When Ti5CoNi4 in #123 is calculated with r2SCAN meta-GGA, the Ti 3d partial density of states at the Fermi level per eV per Ti atom is 1.00, the Co 3d partial density of states at the Fermi level per eV per Co atom is 0.24 and the Ni 3d partial density of states at the Fermi level per eV per Ni atom is 0.53.
We ran r2SCAN meta-GGA on Fe5Al2 in R-3m and found that its Fe 3d partial density of states at the Fermi level per eV per Fe atom is 0.83 and its Al 3p partial density of states at the Fermi level per eV per Al atom is 0.24.
We ran r²SCAN+rVV10 on PdAgSb6 in #12 and found that its Pd 4d partial density of states at the Fermi level per eV per Pd atom is 0.33, its Ag 4d partial density of states at the Fermi level per eV per Ag atom is 0.16, its Sb 5s partial density of states at the Fermi level per eV per Sb atom is 0.066 and its Sb 5p partial density of states at the Fermi level per eV per Sb atom is 0.41.
We ran r2SCAN meta-GGA on MgHf2Pd2 in #127 and found that its Hf 5d partial density of states at the Fermi level per eV per Hf atom is 0.99 and its Pd 4d partial density of states at the Fermi level per eV per Pd atom is 0.12.